{"compound": "hydroxylated rutile SnO2(110), with 4.7 terminal OH and 4.7 bridging OH per nm²", "system": "reaction O-H* + O-SnBr3* → (O)2SnBr2* + HBr (later ligand exchange; following O-H* + SnBr4 → O-SnBr3* + HBr; the grafted Sn is bonded to one O and one OH of the surface), 1.29 nm² cell", "method": "r2SCAN+rVV10", "remark": "sensitive to the slab's thickness", "Bader charge of the reacting O atom at the transition state [e]": -1.26, "Bader charge of the reacting H atom at the transition state [e]": 0.17, "Bader charge of the reacting Sn atom at the transition state [e]": 2.11, "Bader charge of the reacting Br atom at the transition state [e]": -0.16}
{"compound": "amorphous SiO2 with 4.1 OH per nm²", "system": "etch step (*O)3SiF + CF4(g) → (*O)2SiF2 + *OCF3 (CF4 breaking the Si-O back bond), at the Si that starts bonded to F at 1.58, O at 1.60, O at 1.61 and O at 1.63 Å, whose 1.63 Å bond breaks, 1.45 nm² cell", "method": "r2SCAN+rVV10", "remark": "one patch of a glass that a learned potential made; one site of one small amorphous model; the reference surface relaxed to a lower form; the surface is metastable, as it has a lower form; charges from the smooth valence density", "Bader charge of the reacting O atom at the transition state [e]": -1.60, "Bader charge of the reacting Si atom at the transition state [e]": 3.27, "Bader charge of the reacting C atom at the transition state [e]": 2.67, "Bader charge of the reacting F atom at the transition state [e]": -0.84}
{"compound": "hydroxylated monoclinic HfO2(001), with 7.6 bridging OH per nm²", "system": "reaction O-H* + O-Sn(NMe2)3* → (O)2Sn(NMe2)2* + HNMe2 (later ligand exchange; following O-H* + Sn(NMe2)4 → O-Sn(NMe2)3* + HNMe2; the grafted Sn is bonded to two O and one OH of the surface), 1.06 nm² cell", "method": "r2SCAN+rVV10", "remark": "charges from the smooth valence density", "Bader charge on the reacting O atom in the transition state [e]": -1.35, "Bader charge on the reacting H atom in the transition state [e]": 0.61, "Bader charge on the reacting Sn atom in the transition state [e]": 2.32, "Bader charge on the reacting N atom in the transition state [e]": -1.25}